FeNiRb₂O₄ in I-4 by PBE -> cell volume per atom 16.9 Å3/atom
Sn₄SrK₂ in P2₁/m by r2SCAN -> cell volume per atom 38.0 Å3/atom
CdKP in P4/nmm by r²SCAN+rVV10 -> computed VBM–CBM gap 1.02 eV
NiHPO₄·3H₂O in P1 by r²SCAN+U+rVV10 -> maximum local magnetic moment 1.74 Bohr magnetons, saturation magnetic polarisation Js 0.00 T, energy of the lowest non-ferromagnetic order relative to the ferromagnetic state -3 meV per magnetic atom
CrBe₂N₂ in I4/mmm by the learned potential PET-OMATPES, at its own relaxed structure and not DFT's -> MLIP-relaxed volume 10.23 Å3/atom, ΔEf (MLIP-only relaxation) -0.610 eV/atom, ML-potential energy above competing phases at the potential's own optimised structure 436 meV per atom
Rh₄LaTe in P-6m2 by r2SCAN -> cell volume per atom 18.9 Å3/atom
Tl₂PbSe₂O₈ in R-3m by r2SCAN -> cell volume per atom 16.5 Å3/atom
AlNbZrC in P-3m1 by r2SCAN -> cell volume per atom 15.9 Å3/atom
NiNbB in P-62m by r2SCAN -> magnetic moment 0.00 μ_B/atom
PdBa₂H₄ in P2₁/m by HSE06 -> computed smallest valence-to-conduction band separation at the same k-point 1.92 eV
MoWMgO₇ in R3 by r²SCAN+U -> ΔHf -2.27 eV/atom
SnPb₄Te₅ in R-3m by r²SCAN+rVV10 -> ΔHf -0.45 eV/atom